DFT results

Crystal	Symmetry	Case	Functional	Remark	Formation energy [eV]
Ta2NbN3	P-6, #174	neutral tantalum vacancy (VTa) (3-fold site), supercell size: 36 atoms, reference: pure elements	r2SCAN	doubtful: it includes the strain energy of another functional's geometry	5.0
ordered Mg0.5Zn0.5O	P3m1, #156	neutral zinc vacancy (VZn), supercell size: 36 atoms, reference: pure elements	SevenNet-0 (machine-learned potential)	-	5.3
ordered Cd0.25Zn0.75Se0.25S0.25Te0.5	Cm, #8	neutral antisite selenium on the cadmium sublattice (SeCd), supercell size: 32 atoms, reference: pure elements	PBE	-	2.1
Zr2CS MAX phase	-	neutral carbon vacancy (VC), supercell size: 32 atoms, reference: pure elements	r2SCAN+rVV10	doubtful: it includes the strain energy of another functional's geometry	3.4
ZrSSe	P-6m2	neutral Zr vacancy (next to 6 S), 24-atom cell, from the pure elements	PET-MAD-S 1.6 (machine-learned potential)	doubtful: it includes the strain energy of another functional's geometry	6.7
ordered K0.5Li0.5TaO3	R3, #146	neutral tantalum vacancy (VTa) (site 1 of 2), supercell size: 30 atoms, reference: pure elements	r2SCAN+D3(BJ)-ATM	doubtful: it includes the strain energy of another functional's geometry	17.2
LiAlO2	P41212, #92	neutral oxygen vacancy (VO), supercell size: 32 atoms, reference: pure elements	PBE	doubtful: it includes the strain energy of another functional's geometry	6.1
HfZrCN	P4/mmm, #123	neutral boron interstitial (B(i)), supercell size: 32 atoms, reference: pure elements	PET-MAD-S 1.6 (machine-learned potential)	-	4.2